Calculated properties

| Crystal | Symmetry | Case | experiment | Functional | Remark | Result |
|---|---|---|---|---|---|---|
| Sc3In2Se6 | - | (010) film, about 12 Å thick (on the ordered crystal's own axes), with Ga for the outermost In | - | HSE06 | - | electron work function 5.25 eV |
| Y2Pt4InGa | No. 164 | (10-10) facet, 7.7 Å film | - | PBEsol | - | surface energy 1.79 J/m^2 |
| ZrTiPdIn | P4mm | (110) surface, 12.8 Å film | - | PBEsol | - | density of electronic states g(E) within roughly 0.2 eV on either side of the Fermi level 0.970 states/eV per atom |
| thortveitite-type Sc2Ge2O7 | - | Pb_Sc, 1 in 6 | - | optB88-vdW | - | net spin magnetization integrated over the cell 0.999 μB; maximum local spin moment 0.235 μB |
| HfCoSi | No. 129 | Cu_Co, 1 in 8 | - | HISS | - | density of electronic states g(E) within roughly 0.4 eV on either side of the Fermi level 0.362 states/eV per atom |
| Fe2Si | No. 164 | Ge_Si, 1 in 12 | - | PBEsol | - | ΔE_sub 1.09 eV |
| Rb4InGa5 | No. 44 | - | - | r2SCAN | - | average volume per atom 30.9 A^3/atom |
| BeHg2Te3 | P3m1 | Bi substituting for Te (site 4 of 6), 1 in 24 | - | r2SCAN | doubtful: the moment doesn't fit the electron count, so bands are partly filled on this k-mesh | calculated occupied-unoccupied gap 0.000 eV |
| SrMo15 | No. 166 | far pair | - | r²SCAN+D3(BJ)-ATM | - | density of electronic states g(E) within roughly 0.4 eV on either side of the Fermi level 0.617 states/eV per atom |
| U2SbN2 | I4/mmm | - | - | r2SCAN | - | density of electronic states g(E) within roughly 0.2 eV on either side of the Fermi level 0.811 states/eV per atom; spin polarization near the Fermi level 99.18 %; maximum local spin moment 1.608 μB |
| BaMg5Au2 | No. 71 | - | - | PBEsol | - | density of electronic states g(E) within roughly 0.2 eV on either side of the Fermi level 0.577 states/eV per atom |
| Ti4CuAl3 | No. 123 | Ge_Al (site 2 of 2), 1 in 12 | - | BEEF-vdW | doubtful: it includes the strain energy of another functional's geometry | ΔE_sub -0.09 eV |
| Ba3SiS3O2 | No. 35 | - | - | HSE06 | - | strong optical absorption onset E_onset at 10 μm⁻¹ 4.418 eV; reflectance (589 nm) 11.55 %; n at 589 nm 2.029; Im(ñ) at 589 nm 0.000; n at 193 nm 2.308; Im(ñ) at 193 nm 0.671 |
| VW4Si10 | No. 69 | (001) facet, 11.3 Å film | - | PBEsol | - | surface energy 2.59 J/m^2 |
| AlAs | - | - | smallest direct gap = 2.95 eV (cubic) | SCAN | - | calculated Eg^dir 2.522 eV |
| CuBS2 | I-42d | Bi substituting for Cu, 1 in 8 | - | r2SCAN | - | a-axis length 5.155 Å; c-axis lattice parameter 8.901 Å; average distance from the impurity site to the 4 nearest atoms 2.638 Å; change in cell volume per atom 5.128 % |